- PbCaSn2O6 (P4/mmm): MACE-MPA-0 (machine-learned potential) compression modulus 149 GPa